the reaction Ru(acac)3* → Ru(acac)2* + acac* on Al-terminated RuAl(100) (acac: acetylacetonate) was studied in r2SCAN+rVV10//rev-vdW-DF2 (remark: this method puts whole depositions too far uphill), where its reaction energy (each species adsorbed separately) equals -4.04 eV. Within HSE06 on r2SCAN geometries, an O atom (bonded to 1 In, 2 Ga and 1 Zn; 3.15 Å from the defect) at an O vacancy (charge 0; the missing O was bonded to 2 In and 1 Ga; nearest metals In at 1.7 Å, In at 2.3 Å, Ga at 2.4 Å, Ga at 3.1 Å and Zn at 3.5 Å) in amorphous In-Ga-Zn-O (In:Ga:Zn = 3:1:2) (remark: such values missed their lab check; a learned potential made the glass; it may ionize in a larger cell) is found to have a quadrupole coupling C_Q of ¹⁷O of -2.59 MHz. the decomposition of surface-bound Al(CH₃)Cl₂ to surface-bound Al(CH₃)Cl and chlorine adatom on Mo(111) was studied in harmonic transition-state theory on optB88-vdW//rev-vdW-DF2 (remark: the same calculation in rev-vdW-DF2 missed its lab check on barriers), where its log10 of the forward rate constant in s⁻¹ (200 °C) equals 9.3, its log10 of the forward rate constant in s⁻¹ (300 °C) equals 9.9, its log10 of the forward rate constant in s⁻¹ (400 °C) equals 10.2, its log10 of the backward rate constant in s⁻¹ (300 °C, per site at unit coverages) equals 8.3 and its log10 of the reaction probability per collision from the gas (300 °C) equals 0.0. Within rev-vdW-DF2, the reaction CH₃C(N)NC(CH₂)CHO* + O* → CH₃C(N)NC(CH₂)CO* + OH* on the Cu(111) surface (remark: not checked against measurements) is found to have a reaction energy (each species adsorbed separately) of -0.05 eV. The reaction OH* + aniline → NHPh* + H2O on SiOCH, modeled as methylated amorphous SiO₂ with 2.8 Si-CH₃ and 1.4 OH per nm² (1.45 nm² surface unit cell, gas-phase pressure of 10 Pa) was studied in transition-state theory on HSE06-D3(BJ)//r2SCAN+rVV10 (remark: r2SCAN+rVV10 missed its lab check on sticking probabilities; one patch of a glass that a learned potential made; the slab may have a lower form; with estimated vibrations), where its log10 of the net rate per site in s⁻¹, ignoring competing reactions (150 °C) equals -10.6, its log10 of the net rate per site in s⁻¹, ignoring competing reactions (250 °C) equals -8.9, its log10 of the net rate per site in s⁻¹, ignoring competing reactions (350 °C) equals -7.7 and its log10 of the net rate per site in s⁻¹, ignoring competing reactions (450 °C) equals -6.8. The band of the C-H stretch of CH3 bonded to C (the highest in wavenumber of 3 such; one mode per cell) at the reacting site after the step Hf(NEtMe)4 → Hf(NEtMe)3* + NEtMe* on bare β-Si3N4(0001) (1.5 nm² cell) was studied in rev-vdW-DF2 (remark: the product may have lower forms), where its mean length of the stretching bonds equals 1.099 Å. Within RPBE on r2SCAN geometries, vacancy-mediated Au diffusion in MoSi₂ in I4/mmm, tetragonal (occupying the Si lattice site, associated with a missing Si atom) (remark: the same calculation in r2SCAN missed its lab check; may not be converged with the cell's size) is found to have an activation energy of diffusion at a fixed vacancy concentration of 0.82 eV. An inhibitor layer of methanesulfonic acid (bound by MeSO3H + OH* → CH3SO3* + H2O) on amorphous HfO₂ with 6.7×10¹⁴ OH/cm² (1.19 nm² supercell, coverage of 0.8 molecules/nm²) was studied in r2SCAN+rVV10 (remark: one patch of a glass that a learned potential made), where its mean length of the O-Hf bonds to the surface equals 2.26 Å, its mean Bader charge of a molecule's largest adsorbed fragment equals -0.79 e and its change in the cell's dipole moment from the uninhibited surface (positive if its positive end points outward) equals 0.16 e Å. GaN (P63mc) with S on 2.78% of the N sites (1.2×10²¹ cm⁻³) (periodic array of neutral dopants, at the undoped r2SCAN lattice, no spin-orbit coupling) was studied in r2SCAN meta-GGA (remark: not checked against measurements), where its band velocity relative to the undoped band's (corrected for the array's band folding, at the Fermi surface) equals 0.99, its spectral weight kept by the unfolded band (at the Fermi surface) equals 96 %, its share of the band on S (at the Fermi surface) equals 0.8 % and its share of the band on the replaced atom before doping (at the Fermi surface) equals 1.8 %. Within ωB97X-D3(BJ), the gas-phase silylation reaction SiHCl₃ + SiH₄ → SiH₃SiHCl₂ + HCl is found to have a Si-Cl distance (reacting bond in the first reactant) of 2.03 Å, a Si-Cl Mayer bond order (reacting bond in the first reactant) of 1.22, a Hirshfeld charge on the Si in the first reactant of 0.35 e, a H-Si distance (reacting bond in the second reactant) of 1.48 Å and a H-Si Mayer bond order (reacting bond in the second reactant) of 0.96. P_Se defect in a free-standing GaSe monolayer was studied in dielectric-dependent range-separated hybrid r2SCAN (remark: such values missed their lab check), where its transition level above valence band (+1/0) equals 0.67 eV, its transition level below conduction band (+1/0) equals 3.07 eV, its transition level relative to the vacuum level (+1/0) equals -6.13 eV, its transition level above valence band (0/-1) equals 1.63 eV, its transition level below conduction band (0/-1) equals 2.11 eV and its transition level relative to the vacuum level (0/-1) equals -5.17 eV. Within r2SCAN+rVV10, rutile TiO2 with 5 Sn for Ti in 8 formula units (one quasi-random cell, stress-free, space group Imm2, the ideal rutile cell's axes a ≤ b) (remark: this method missed its lab check; the cell is polar, so this may be a frozen ferroelectric's response; undoped rutile TiO2 comes out much too soft) is found to have a soft-mode frequency along a of 91 cm-1, a soft-mode frequency along b of 91 cm-1, a soft-mode frequency along c of 343 cm-1, a soft-mode share of the ionic permittivity along a of 0.28, a soft-mode share of the ionic permittivity along b of 0.28 and a soft-mode share of the ionic permittivity along c of 0.51. An O vacancy adjacent to an O vacancy (VO–VO) in β-Ga₂O₃ (at O sites with 3 Ga neighbors (average 1.91 Å) and 3 Ga neighbors (average 1.87 Å), spin moment 1 μB in the +3 charge state and 0 μB in the +2 charge state, with the +3 charge state in a metastable structure) was studied in HSE06 hybrid DFT (remark: one charge is never the lowest (negative U); the pair isn't bound at some charges; such barriers missed their lab check, and real ones can be far lower), where its Marcus capture barrier (electron capture at charge +3) equals 0.73 eV. gaseous Sb(vinyl)⁺ (doublet, cation of: vinylantimony) was studied in ωB97X-D3(BJ), where its Sb-C distance (center to ligand) equals 2.044 Å. the elementary step SiI₃CH₂CHCH₂* + * → CH₂CHCH₂* + SiI₃* on Si-terminated NiSi₂(111) was studied in harmonic transition-state theory on RPBE//rev-vdW-DF2 (remark: only an estimate, as no saddle converged; the reactant is unbound in this method, so this means little), where its log10 of the forward rate constant in s⁻¹ (200 °C) equals 4.5, its log10 of the forward rate constant in s⁻¹ (300 °C) equals 6.3 and its log10 of the forward rate constant in s⁻¹ (400 °C) equals 7.6. aqueous [ZrCl(OH)2(H2O)3]⁺ (distorted octahedral, singlet) was studied in ωB97M-V/SMD//B3LYP-D4 with no outer waters, where its Wiberg bond order from Zr to Cl equals 0.76, its lowest Wiberg bond order from Zr to hydroxide equals 1.00, its highest Wiberg bond order from Zr to hydroxide equals 1.02, its lowest Wiberg bond order from Zr to water equals 0.32 and its highest Wiberg bond order from Zr to water equals 0.34. AlCl* → Al* + Cl* on NiAl(110) (Al/Ni termination) was studied in RPBE//rev-vdW-DF2 (remark: the saddle has no imaginary mode on a rigid slab), where its activation barrier from the adsorbed reactant equals 1.47 eV and its energy of the transition state relative to the gas-phase reactant equals -0.54 eV. Within r2SCAN+rVV10, P6_3mc AlN (ε = +1% (biaxial), (0001) film, collective wurtzite-to-wurtzite inversion via the layered-hexagonal geometry) is found to have a volume per cation site (at the transition state) of 18.46 Å³, a c/a ratio (at the transition state) of 1.384 and a computed band gap (at the transition state) of 4.3 eV. Within LAK on r2SCAN geometries, Ge-doped GaAs (F-43m, 3.4×10²⁰ cm⁻³, 1.56% of Ga sites substituted) (neutral dopants arranged periodically, fixed undoped r2SCAN cell, without spin-orbit interaction) (remark: not checked against measurements) is found to have a shift of the valence band edge on doping (aligned at the host's cores) of -0.019 eV, a spectral weight kept by the valence band edge of 100 % and a share of the valence band edge on Ge of 0.2 %. the gas-phase ion-pair formation e⁻ + InHBr2 → InBr2⁺ + H⁻ + e⁻ was studied in r2SCAN-D4//ωB97X-D3(BJ) (remark: not checked against measurements), where its thermochemical threshold energy at 0 K equals 9.90 eV. Within RPBE//rev-vdW-DF2, CH₃O* on F-precovered Ir(111), 13.6 F nm⁻² (surface cell area 1.03 nm²) (remark: the same calculation in rev-vdW-DF2 missed its lab check on clean surfaces) is found to have a formation energy (against CH4(g), H2O(g) and H2(g)) of 1.87 eV and a change in adsorption energy from the clean surface (positive if weaker) of -0.11 eV. Within r2SCAN with half a core hole, an O atom (of a hydroxyl; neighbours In at 2.27 Å (which has 6 O), In at 2.28 Å (6 O), In at 2.62 Å (6 O); H at 0.972 Å; 0.97 Å from the defect) at interstitial H (charge +1; as a hydroxyl; nearest metals In at 2.6 Å, In at 2.6 Å, In at 3.0 Å, Ga at 3.2 Å and In at 3.8 Å) in amorphous In-Ga-Zn-O (In:Ga:Zn = 3:1:1) (broadened by 1 eV, energy scale aligned to the experimental peak of ZnO) (remark: not checked against measurements; a learned potential made the glass) is found to have a peak cross-section of the O K-edge absorption (1st of 3 peaks) of 1.32 Mb, a peak cross-section of the O K-edge absorption (2nd of 3 peaks) of 1.23 Mb and a peak cross-section of the O K-edge absorption (3rd of 3 peaks) of 0.52 Mb. oxygen vacancy (V_O) in amorphous indium gallium oxide with In:Ga = 1:5 (sample #7, 180 atoms) was studied in DD-PBE0 + transition-state theory with r2SCAN prefactors (remark: a learned potential made the glass; not checked against measurements), where its log10 of the defect's diffusivity in cm²/s (charge +2, at 100 °C) equals -18.9, its log10 of the defect's diffusivity in cm²/s (charge +2, at 200 °C) equals -15.5, its log10 of the defect's diffusivity in cm²/s (charge +2, at 300 °C) equals -13.3 and its log10 of the defect's diffusivity in cm²/s (charge +2, at 400 °C) equals -11.8. Within transition-state theory on optB88-vdW//r2SCAN+rVV10, the reaction MoOCl4 → MoOCl3* + Cl* at a full inhibitor layer of pyridine (bound by pyridine → C5H4N* + ½ H2; 4.5 per nm²) on pristine TiN(100) (1.78 nm² surface unit cell, gas-phase pressure of 10 Pa) (remark: not checked against measurements; each molecule is taken to wait as the bound ion; its electronic state is in doubt; the adsorbed precursor is ionized, so this holds only at about one per cell; with estimated vibrations) is found to have a Arrhenius activation energy of the reaction from the adsorbed state (400 °C) of 0.90 eV, a log10 of the rate constant of the reaction from the adsorbed state in s⁻¹ (400 °C) of 4.2 and a log10 of the forward rate per site in s⁻¹, ignoring the reverse reaction (400 °C) of 3.8.